Calculated properties

r2SCAN+D3(BJ) run on Bi2Sb2TeSe5, sheet (remark: doubtful: it includes the strain energy of another functional's geometry) finished: enthalpy of mixing from the two-dimensional end members BiSbTe3 and BiSbSe3 of the same structure type = 23.71 meV atom⁻¹